DFT results

* SrPt(PO4)2 (C2/c): HSE ion-clamped dielectric constant 3.33, refractive index n 1.82, birefringence 0.109, reflectivity below the band gap 0.085, electronic polarisability 16.0 Å³ per formula unit
* Cs2KRhF6 (Fm-3m): HSE ion-clamped dielectric constant 2.34, refractive index n 1.53, birefringence 0.000, reflectivity below the band gap 0.044, electronic polarisability 13.7 Å³ per formula unit